Q: What does DFT (PBEsol) give for a (101) slab of Ba5AgZn4 in P4/mmm (slab thickness = 11.8 Å)?
A: The density of states N(E) averaged over approximately E_F ± 0.2 eV is 0.878 states/eV per atom.

Task: estimate the DFT (PBEsol) result for the (001) surface of BaPt4Al4 in I4/m (9.2 Å film) (remark: doubtful).
Answer: density of states N(E) averaged over approximately E_F ± 0.2 eV 0.508 states/eV per atom

Task: estimate the hybrid DFT (HSE06) result for Ba6Pd2Zn in P-31m.
Answer: density of states N(E) averaged over approximately E_F ± 0.2 eV 0.472 states/eV per atom

Q: What does r²SCAN-L give for CaLaCo4Ge4 in P4/mmm?
A: The density of states N(E) averaged over approximately E_F ± 0.2 eV is 0.696 states/eV per atom.

Task: estimate the r²SCAN+SOC result for a (10-10) slab of Mg6Pt2Ag in P-3m1 (slab thickness = 11.9 Å).
Answer: density of states N(E) averaged over approximately E_F ± 0.2 eV 0.353 states/eV per atom

Q: What does vdW-DF3-opt1 give for a (100) slab of ZrIrCu in Cmcm (slab thickness = 8.4 Å)?
A: The density of states N(E) averaged over approximately E_F ± 0.2 eV is 0.663 states/eV per atom.

Q: What does vdW-DF-C09 give for a (101) slab of IrNiSn4 in P4/mmm (slab thickness = 7.2 Å) (remark: doubtful)?
A: The density of states N(E) averaged over approximately E_F ± 0.2 eV is 0.400 states/eV per atom.

Task: estimate the DFT (r2SCAN) result for the (110) surface of Zr4NbPd3 in P4/mmm (12.0 Å film).
Answer: density of states N(E) averaged over approximately E_F ± 0.2 eV 1.101 states/eV per atom